First-principles data

Q: What does r²SCAN give for AgSn (space group No. 194)?
A: The theoretical density is 8.131 g/cm3, the ⟨d_NN⟩ is 2.838 Å, the a is 4.377 Å, the lattice parameter c is 5.578 Å and the minimum nearest-neighbour distance for Sn is 2.886 Å.

Task: estimate the PBEsol+DMFT result for AgAu2CoIn2 (space group No. 156).
Answer: max. long-lived d moment (PM state) 0.897 μ_B, instantaneous d-shell moment (maximum over sites) 1.562 μ_B and quasiparticle mass enhancement factor m*/m_b 2.184

Q: What does GGA-PBEsol give for KCdCrBr6 (space group No. 149) (+1% (0001) biaxial strain)?
A: The largest local spin magnetic moment μ_spin is 2.879 μ_B, the E(ε) − E(0) is 0.716 meV per atom and the average in-plane normal stress (+ tensile, − compressive) is 0.367 GPa.

Q: What does HSE give for Li2MgY3S6 (space group C2/m) (+0.75% shear strain between [001] and [010])?
A: The near-Fermi-level density of states (DOS, window half-width ≈ 0.4 eV) is 0.207 states/eV per atom.

Q: What does MS2 give for iron monostannide (space group No. 191) (in the FeGe lattice)?
A: The magnetic moment is 0.65 Bohr magnetons per atom.

Q: What does GGA-PBEsol give for MgVN2 (space group No. 166) (moments aligned ferromagnetically)?
A: The magnetic moment is 0.07 Bohr magnetons per atom.

Q: What does GGA-PBEsol give for dibarium trisilicate (space group No. 4) (-0.75% (001) biaxial strain) (remark: without LO-TO splitting)?
A: The top zone-centre optical mode is 1133 1/cm.

Task: estimate the MACE-MPA-0 (machine-learned potential) result for MoZr2N (space group No. 71).
Answer: lowest zone-centre optic mode frequency (negative when imaginary) 107.3 1/cm

Task: estimate the HSE result for Al4BAs5 (space group No. 119).
Answer: computed VBM–CBM gap 1.63 eV

Q: What does r²SCAN give for Ag2CaCl4 (space group C2/m) (remark: doubtful)?
A: The direction-averaged hole mass m_h (harmonic mean) is 1.350 m₀.

Task: estimate the r²SCAN result for Hf3NbCN2 (space group No. 44) (uniaxial [001] strain of +0.5%).
Answer: computed VBM–CBM gap 0.00 eV

Q: What does LDA+U give for Ba2CoZnO2S2 (space group No. 156)?
A: The largest local spin magnetic moment μ_spin is 2.606 μ_B.

Task: estimate the LDA (VWN) result for UNi2B2C (space group I4/mmm).
Answer: magnetic moment 0.00 Bohr magnetons per atom

In experiments on unstrained ZnTe (cubic, F-43m), the band gap is 2.26 eV (300 K).
Task: estimate the DD-PBE0 result for ZnTe (space group F-43m) (+1.12% shear strain between [110] and [001]).
Answer: computed VBM–CBM gap 1.79 eV

Q: What does optB88-vdW give for Nb3B4 (space group No. 71) (uniaxial [100] strain of +3.6%)?
A: The near-Fermi-level density of states (DOS, window half-width ≈ 0.2 eV) is 0.299 states/eV per atom.

Task: estimate the r²SCAN result for Cd4ScAlO7 (space group P63/mmc) (on the lattice of Zn4ScAlO7).
Answer: electron effective mass m* 0.31 m₀

Task: estimate the HSE result for RbLiMgSe2 (space group I-4m2).
Answer: computed VBM–CBM gap 3.56 eV

Q: What does GW (G0W0 from r2SCAN) give for ZrSnPt2Se8 (space group P1) (-2% biaxial strain in the (001) plane)?
A: The computed minimum direct band gap is 1.249 eV.

Q: What does PET-OMAD-S+D3(BJ) (machine-learned potential) give for CaIn2S4 (space group R3m)?
A: The formation energy is -0.96 eV per atom.

Task: estimate the AM05 result for CaPt2ZnSn (space group No. 129).
Answer: near-Fermi-level density of states (DOS, window half-width ≈ 0.2 eV) 0.450 states/eV per atom

Q: What does AM05 give for Ti2MoNi (space group Fm-3m) (remark: doubtful: it includes the strain energy of another functional's geometry)?
A: The formation energy is -0.28 eV per atom.

Q: What does GGA-PBEsol give for MgB2GeN4 (space group I-42m)?
A: The incompressibility is 248 GPa.

Task: estimate the r²SCAN result for TiNi2Al5 (space group No. 139).
Answer: near-Fermi-level density of states (DOS, window half-width ≈ 0.2 eV) 0.291 states/eV per atom

Q: What does GGA-PBEsol give for CaGa2Se2Te2 (space group No. 66) (+3.6% biaxial strain in (001), no Poisson relaxation)?
A: The electron effective mass m* is 0.35 m₀.

Task: estimate the r²SCAN result for Hg4GeSTe4 (space group No. 107).
Answer: near-Fermi-level density of states (DOS, window half-width ≈ 0.2 eV) 0.353 states/eV per atom

Q: What does GGA-PBEsol give for Ba3Mn2S6 (space group No. 139) (spin polarization neglected)?
A: The a is 4.462 Å, the lattice parameter c is 24.79 Å, the theoretical density is 4.807 g/cm3 and the ⟨d_NN⟩ is 2.482 Å.

Task: estimate the MS-PBEl result for Ag2AsOF5 (space group No. 44).
Answer: strong-absorption onset (α = 10 μm⁻¹) 5.303 eV, optical reflectance for 589 nm light 5.492 %, index of refraction at 589 nm 1.610, extinction coefficient at 589 nm 0.042, index of refraction at 193 nm 1.737 and extinction coefficient at 193 nm 0.337

Q: What does GGA-PBEsol give for Co3AgAl3 (space group I4mm)?
A: The theoretical density is 6.602 g/cm3, the ⟨d_NN⟩ is 2.515 Å, the a is 2.741 Å, the lattice parameter c is 24.48 Å and the average of the 12 shortest interatomic distances from the Al site is 2.737 Å.

Task: estimate the v2-sregTM result for Ti2CoPd2Si4 (space group No. 164) (ε = +1.6% along [11-20], all other strain components zero).
Answer: near-Fermi-level density of states (DOS, window half-width ≈ 0.2 eV) 0.607 states/eV per atom

Q: What does HSE give for K2HfHF5 (space group Amm2) (at 8 GPa)?
A: The computed minimum direct band gap is 7.116 eV and the optical transition energy (median) is 14.95 eV.

Task: estimate the GGA-PBEsol result for LaHfBiO6 (space group No. 149).
Answer: V/N 14.9 Å³/atom

Task: estimate the r²SCAN result for vanadium(III) bromide (space group No. 12) (antiferromagnetic order between adjacent (001) planes).
Answer: largest local spin magnetic moment μ_spin 1.906 μ_B